formula, space group, functional, remark, result
ScCoC, C2/m, r2SCAN meta-GGA, -, formation energy -0.31 eV/atom
Nb2 Ru3 Ta1, Pmma, r2SCAN meta-GGA, -, plasma frequency 2.94 eV; rms Fermi velocity 3.96 ×10⁵ m/s; resistivity times mean free path 24.5 ×10⁻¹⁶ Ω m²; lowest plasma frequency 1.96 eV; highest plasma frequency 3.50 eV; resistivity times mean free path along best axis 17.6 ×10⁻¹⁶ Ω m²
Mo1 O6 Sn1 Sr2, P21/c, r2SCAN meta-GGA, -, mean Bader basin volume (Sr) 15.9 Å³; mean Bader basin volume (Sn) 9.6 Å³; mean Bader basin volume (Mo) 10.5 Å³; mean Bader basin volume (O) 13.2 Å³
Al3 Sc2 Ti1, P63/mmc, r2SCAN meta-GGA, -, quadrupole coupling size (Ti) 10.9 MHz; highest NQR line (Ti) 2.34 MHz; field gradient Vzz (Al) -2.53 ×10²¹ V/m²; field gradient's asymmetry (Al) 0.64; quadrupole coupling size (Al) 8.95 MHz; highest NQR line (Al) 2.51 MHz
Cd2 K1 P3 Zn2, R-3m, r2SCAN meta-GGA, -, bulk over shear modulus 1.72; longitudinal sound speed 4.50 km/s; transverse sound speed 2.57 km/s; mean sound speed 2.86 km/s; Debye temperature 302 K; minimum lattice thermal conductivity 0.67 W/(m K)
K2 Na1 O8, P-1, r2SCAN meta-GGA, -, energy above hull 0.0 meV/atom; cohesive energy 3.07 eV/atom; density 2.24 g/cm³
SrAgGe, Imm2, r2SCAN meta-GGA, "metallic, and in good metals electrons carry most of the heat", bulk over shear modulus 1.64; longitudinal sound speed 3.93 km/s; transverse sound speed 2.28 km/s; mean sound speed 2.53 km/s; Debye temperature 261 K; minimum lattice thermal conductivity 0.57 W/(m K)
CaInBi2, P4/mmm, r2SCAN+rVV10, -, formation energy -0.46 eV/atom
B3 Cu1 Ir4, Pmmm, r2SCAN meta-GGA, -, nearest neighbours (Ir–B) 2.11 Å; nearest neighbours (Ir–Cu) 2.71 Å
PbCuAsO4, P-1, r2SCAN shifted to the HSE06 gap, -, onset of direct absorption at 1 per μm 3.47 eV; calculated onset above band gap 0.18 eV; onset of direct absorption at 10 per μm 4.24 eV; direct absorption at 589 nm 0.00 per μm; efficiency of an ideal solar cell 0.5 μm thick by direct absorption 1.3 %
Ca1 La4 S8 Y3, R-3m, r2SCAN meta-GGA, -, reflectance (450 nm) 21 %; reflectance (550 nm) 33 %; reflectance (633 nm) 60 %; reflectance (650 nm) 65 %
Ba3(SeO3)2I2, C2/c, r2SCAN meta-GGA, -, field gradient Vzz (Se) -35.4 ×10²¹ V/m²; field gradient's asymmetry (Se) 0.16; field gradient Vzz (I) 8.46 ×10²¹ V/m²; field gradient's asymmetry (I) 0.60; quadrupole coupling size (I) 141 MHz; highest NQR line (I) 39.8 MHz